Simulation summary

Hf2ON2 in I4/mmm, at 300 K | r²SCAN | cubic anharmonic force as a percentage of the harmonic force at classical thermal displacements 13 | Γ_4ph as a percentage of Γ_total for heat-carrying phonons 9 | coherences' conductivity κC as a percentage of total lattice thermal conductivity 1
rankinite (tricalcium disilicate), at 600 K | r²SCAN | cubic anharmonic force as a percentage of the harmonic force at classical thermal displacements 21 | Γ_4ph as a percentage of Γ_total for heat-carrying phonons 25 | coherences' conductivity κC as a percentage of total lattice thermal conductivity 65
TiSnO₄ in I4̄m2, at 600 K | r²SCAN | cubic anharmonic force as a percentage of the harmonic force at classical thermal displacements 19 | Γ_4ph as a percentage of Γ_total for heat-carrying phonons 16 | coherences' conductivity κC as a percentage of total lattice thermal conductivity 16
Cu₃Cr₈SnS₁₆ in R3m, at 300 K | r²SCAN | cubic anharmonic force as a percentage of the harmonic force at classical thermal displacements 17 | Γ_4ph as a percentage of Γ_total for heat-carrying phonons 5 | coherences' conductivity κC as a percentage of total lattice thermal conductivity 3
rubidium lanthanum tungstate (RbLaW₂O₈) in C2/m, at 600 K | r²SCAN | cubic anharmonic force as a percentage of the harmonic force at classical thermal displacements 21 | Γ_4ph as a percentage of Γ_total for heat-carrying phonons 14 | coherences' conductivity κC as a percentage of total lattice thermal conductivity 30
MgZnPdO₄ in Imma, at 600 K | r²SCAN | cubic anharmonic force as a percentage of the harmonic force at classical thermal displacements 22 | Γ_4ph as a percentage of Γ_total for heat-carrying phonons 11 | coherences' conductivity κC as a percentage of total lattice thermal conductivity 4
copper bismuth oxide (Bi₂CuO₄) in I4cm, at 600 K | r²SCAN | cubic anharmonic force as a percentage of the harmonic force at classical thermal displacements 23 | Γ_4ph as a percentage of Γ_total for heat-carrying phonons 10 | coherences' conductivity κC as a percentage of total lattice thermal conductivity 15
BaSrV₄N₈ in P3̄1m, at 600 K | r²SCAN | cubic anharmonic force as a percentage of the harmonic force at classical thermal displacements 20 | Γ_4ph as a percentage of Γ_total for heat-carrying phonons 10 | coherences' conductivity κC as a percentage of total lattice thermal conductivity 14
Cu₂ZnO₄ in R3m, at 300 K | r²SCAN | cubic anharmonic force as a percentage of the harmonic force at classical thermal displacements 19 | Γ_4ph as a percentage of Γ_total for heat-carrying phonons 5 | coherences' conductivity κC as a percentage of total lattice thermal conductivity 2
gallium selenite (Ga₂(SeO₃)₃) in P6₃/m, at 300 K | r²SCAN | cubic anharmonic force as a percentage of the harmonic force at classical thermal displacements 14 | Γ_4ph as a percentage of Γ_total for heat-carrying phonons 7 | coherences' conductivity κC as a percentage of total lattice thermal conductivity 6
BaGd2ZnO5 in Pnma, at 600 K | r²SCAN | cubic anharmonic force as a percentage of the harmonic force at classical thermal displacements 21 | Γ_4ph as a percentage of Γ_total for heat-carrying phonons 19 | coherences' conductivity κC as a percentage of total lattice thermal conductivity 40
PbBi₂Po₂S₂ in R3̄m, at 300 K | r2SCAN+rVV10 | cubic anharmonic force as a percentage of the harmonic force at classical thermal displacements 22 | Γ_4ph as a percentage of Γ_total for heat-carrying phonons 13 | coherences' conductivity κC as a percentage of total lattice thermal conductivity 20